| Formula | Symmetry | Case | Theory | Result | experimental value |
|---|---|---|---|---|---|
| Li2ScGaSe4 | I-4 | - | PBEsol | softest optical mode frequency at q = 0 (negative if unstable) 60.56 1/cm; average high-frequency dielectric constant 5.652; long-wavelength index of refraction (isotropic average) 2.377; optical birefringence (extraordinary minus ordinary) 0.078 | - |
| Hf<sub>2</sub>SSe<sub>3</sub> | P-3m1 | - | SOGGA11 | average electron effective mass 0.46 mₑ | - |
| WNi3 | I4/mmm | - | HSE06 | cell volume per atom 11.5 Å3/atom | - |
| ZrAuIn | Cmcm | - | PET-OMAD-S (machine-learned potential) | bulk modulus B 110 GPa | - |
| GeSi<sub>3</sub> | R3m | - | vdW-DF3-opt1 | theoretical bandgap energy 0.51 eV | - |
| zinc-blende GaSb | F-43m | (111) in-plane biaxial strain of -1.2% | sX-LDA | theoretical bandgap energy 0.50 eV | unstrained GaSb (zincblende, F-43m): band gap 0.75 eV (300 K) |
| PtPdGeSi | Pmn2<sub>1</sub> | - | vdW-DF-C09 | density of electronic states g(E) within roughly 0.2 eV on either side of the Fermi level 0.264 states/eV per atom | - |
| Sc<sub>2</sub>AgZn | Cmcm | - | r2SCAN | intrinsic resistivity at 300 K 34.0 μΩ·cm | - |